{"compound": "rubidium silver selenide (RbAg5Se3)", "space_group": "P4/nbm", "system": "after r2SCAN structural relaxation", "method": "DFT-PBEsol", "remark": "its Fermi surface is small, so slight doping could change this greatly", "product ρλ of resistivity and mean free path (constant mean free path, along a) [×10⁻¹⁶ Ω m²]": 119, "product ρλ of resistivity and mean free path (constant mean free path, along c) [×10⁻¹⁶ Ω m²]": 453, "product ρλ of resistivity and mean free path (constant mean free path, from the conductivity's mean over directions) [×10⁻¹⁶ Ω m²]": 158}
{"compound": "monoclinic HfO2", "space_group": "P21/c", "system": "interstitial Ti, charge -1, spin 1/2, about C1 symmetry, nucleus: O with 4 Hf at 2.12 to 2.24 Å, 4.53 Å from the atom with the most spin", "method": "hybrid DFT (HSE06)", "isotropic ¹⁷O hyperfine coupling a [MHz]": -5.09, "axial ¹⁷O hyperfine coupling b (A∥ = a + 2b) [MHz]": -1.56, "net spin on the atom (in its Voronoi cell) [electrons]": 0.012, "net s spin on the atom (in its PAW sphere) [electrons]": 0.001, "net p spin on the atom (in its PAW sphere) [electrons]": 0.004}